amorphous ternary oxide containing gallium and zinc in a mole ratio of 1 to 5, O atom (bonded to 2 Ga and 2 Zn; to 1 Ga and 3 Zn without the defect; 2.31 Å from the defect) at an O vacancy (charge 0; the missing O was bonded to 2 Ga and 1 Zn; nearest metals Ga at 1.3 Å, Ga at 1.5 Å, Zn at 2.6 Å, Zn at 3.1 Å and Zn at 3.1 Å); LAK on r2SCAN geometries (remark: such values missed their lab check; a learned potential made the glass); nuclear quadrupole coupling constant C_Q of ¹⁷O: -3.56 MHz
amorphous 3:2:1 indium-gallium-zinc oxide, O atom (bonded to 1 In, 1 Ga and 2 Zn at 1.86 to 2.46 Å), no defects, quench #4; DFT-r2SCAN (remark: such values missed their lab check; a learned potential made the glass); nuclear quadrupole coupling constant C_Q of ¹⁷O: 3.90 MHz; EFG tensor asymmetry: 0.68
amorphous form of In2O3, O atom (bonded to 4 In at 2.13 to 2.36 Å), no defects, quench #5; DFT-r2SCAN (remark: such values missed their lab check; a learned potential made the glass); nuclear quadrupole coupling constant C_Q of ¹⁷O: 1.96 MHz; EFG tensor asymmetry: 0.73
amorphous 1:1:4 indium-gallium-zinc oxide, O atom (bonded to 4 Zn; 3.29 Å from the defect) at an O vacancy holding one H (charge +1; as H on metal; the missing O was bonded to 1 In and 2 Zn; nearest metals Zn at 1.7 Å, Zn at 1.7 Å, Zn at 2.8 Å, In at 3.0 Å and In at 3.3 Å); DFT-r2SCAN (remark: such values missed their lab check; a learned potential made the glass; includes a lasting rearrangement of the glass); nuclear quadrupole coupling constant C_Q of ¹⁷O: 2.57 MHz; EFG tensor asymmetry: 0.44
amorphous ternary oxide containing indium and gallium in a mole ratio of 1 to 2, O atom (bonded to 1 In and 3 Ga; to 1 In and 2 Ga without the defect; 2.99 Å from the defect) at an O vacancy holding two H (charge 0; as two H on metals; the missing O was bonded to 3 Ga; nearest metals Ga at 1.9 Å, Ga at 2.3 Å, Ga at 2.4 Å, Ga at 2.9 Å and Ga at 3.0 Å); HSE06 on r2SCAN geometries (remark: such values missed their lab check; a learned potential made the glass); nuclear quadrupole coupling constant C_Q of ¹⁷O: 3.56 MHz
amorphous In-Ga oxide (In:Ga = 1:5), O atom (bonded to 1 In and 2 Ga; 3.79 Å from the defect) at an O vacancy (charge 0; the missing O was bonded to 1 In and 2 Ga; nearest metals Ga at 1.3 Å, Ga at 1.8 Å, In at 2.4 Å, Ga at 3.3 Å and Ga at 3.6 Å); LAK on r2SCAN geometries (remark: such values missed their lab check; a learned potential made the glass); nuclear quadrupole coupling constant C_Q of ¹⁷O: 5.35 MHz
amorphous ternary oxide containing indium and zinc in a mole ratio of 2 to 1, O atom (bonded to 2 In and 2 Zn; 2.67 Å from the defect) at an O vacancy holding one H (charge +1; as H on metal; the missing O was bonded to 4 In; nearest metals In at 1.9 Å, In at 2.1 Å, In at 2.4 Å, In at 2.6 Å and In at 3.3 Å); HSE06 on r2SCAN geometries (remark: such values missed their lab check; a learned potential made the glass; the sign means little, as η is near 1); nuclear quadrupole coupling constant C_Q of ¹⁷O: 3.49 MHz
amorphous ternary oxide containing indium and zinc in a mole ratio of 1 to 3, O atom (bonded to 2 In and 2 Zn; 3.43 Å from the defect) at interstitial H (charge +1; as a hydroxyl; nearest metals Zn at 2.3 Å, Zn at 2.4 Å, Zn at 2.5 Å, Zn at 2.8 Å and In at 3.3 Å); DFT-r2SCAN (remark: such values missed their lab check; a learned potential made the glass; includes a lasting rearrangement of the glass); nuclear quadrupole coupling constant C_Q of ¹⁷O: 1.93 MHz; EFG tensor asymmetry: 0.43
amorphous 10:1:1 indium-gallium-zinc oxide, O atom (bonded to 4 In at 2.14 to 2.31 Å), no defects, quench #5; HSE06 on r2SCAN geometries (remark: such values missed their lab check; a learned potential made the glass); nuclear quadrupole coupling constant C_Q of ¹⁷O: 2.82 MHz
amorphous 4:1:1 indium-gallium-zinc oxide, O atom (neighbours Ga at 1.85 Å (which has 5 O), In at 2.17 Å (6 O), In at 2.23 Å (7 O), Zn at 2.46 Å (5 O); 2.44 Å from the defect) at interstitial H (charge -1; as H on metal; nearest metals Zn at 1.6 Å, In at 1.9 Å, Ga at 2.8 Å, In at 2.9 Å and Ga at 3.0 Å); DFT-r2SCAN (remark: such values missed their lab check; a learned potential made the glass; usually not the lowest form at this charge; includes a lasting rearrangement of the glass); nuclear quadrupole coupling constant C_Q of ¹⁷O: 3.61 MHz; EFG tensor asymmetry: 0.12
a-InGaZnO4 model prepared by cooling at 3 K/ps, O atom (bonded to 1 In and 2 Ga; to 2 In and 2 Ga without the defect; 2.72 Å from the defect) at an O vacancy holding one H (charge -1; as H on metal; the missing O was bonded to 1 In, 1 Ga and 2 Zn; nearest metals Zn at 1.3 Å, Ga at 1.9 Å, Zn at 1.9 Å, In at 2.6 Å and Ga at 3.2 Å); LAK on r2SCAN geometries (remark: such values missed their lab check; a learned potential made the glass; it may ionize in a larger cell; metals trap two of the electrons, and in HSE06 such forms are almost never as stable as charge +1); nuclear quadrupole coupling constant C_Q of ¹⁷O: -4.98 MHz
amorphous In-Ga-Zn oxide (In:Ga:Zn = 5:1:3), O atom (bonded to 4 In; 3.76 Å from the defect) at an O vacancy (charge +2; the missing O was bonded to 1 In and 3 Zn; nearest metals Zn at 2.2 Å, In at 2.2 Å, Zn at 2.3 Å, Zn at 2.3 Å and In at 2.8 Å); DFT-r2SCAN (remark: such values missed their lab check; a learned potential made the glass); nuclear quadrupole coupling constant C_Q of ¹⁷O: 2.32 MHz; EFG tensor asymmetry: 0.16
amorphous 2:3:1 indium-gallium-zinc oxide, O atom (bonded to 1 In, 1 Ga and 1 Zn; 2.43 Å from the defect) at an O vacancy (charge +2; the missing O was bonded to 1 In, 1 Ga and 1 Zn; nearest metals Zn at 1.7 Å, Ga at 1.9 Å, In at 2.3 Å, Ga at 3.5 Å and Ga at 3.8 Å); LAK on r2SCAN geometries (remark: such values missed their lab check; a learned potential made the glass); nuclear quadrupole coupling constant C_Q of ¹⁷O: 3.96 MHz
amorphous 5:1:6 indium-gallium-zinc oxide, O atom (bonded to 1 In, 1 Ga and 2 Zn; 2.51 Å from the defect) at an O vacancy (charge +2; the missing O was bonded to 1 In, 1 Ga and 2 Zn; nearest metals Zn at 1.9 Å, Zn at 2.2 Å, Ga at 2.4 Å, In at 2.6 Å and Zn at 3.1 Å); HSE06 on r2SCAN geometries (remark: such values missed their lab check; a learned potential made the glass; the sign means little, as η is near 1); nuclear quadrupole coupling constant C_Q of ¹⁷O: -3.70 MHz
amorphous 1:4:1 indium-gallium-zinc oxide, O atom (bonded to 2 Ga and 1 Zn; 3.94 Å from the defect) at an O vacancy (charge 0; the missing O was bonded to 1 In and 2 Ga; nearest metals In at 1.2 Å, Ga at 1.6 Å, Ga at 3.2 Å, Ga at 3.3 Å and Ga at 3.4 Å); DFT-r2SCAN (remark: such values missed their lab check; a learned potential made the glass; includes a lasting rearrangement of the glass); nuclear quadrupole coupling constant C_Q of ¹⁷O: -5.29 MHz; EFG tensor asymmetry: 0.80
amorphous 3:1:1 indium-gallium-zinc oxide, O atom (bonded to 2 In and 1 Ga at 1.85 to 2.21 Å), no defects, quench #7; HSE06 on r2SCAN geometries (remark: such values missed their lab check; a learned potential made the glass); nuclear quadrupole coupling constant C_Q of ¹⁷O: 4.39 MHz